crystal & system & method & average distance between the defect P atom and 4 neighboring O atoms [angstrom] & average distance between the defect Al atom and 3 neighboring O atoms [angstrom] & net integrated spin magnetization [Bohr magnetons] \\
\hline
hexagonal GeO2 & P-Al pair (P(Ge)–Al(Ge)), q = 0, point group C1 & DFT (r2SCAN) & 1.540 & 1.734 & 0 \\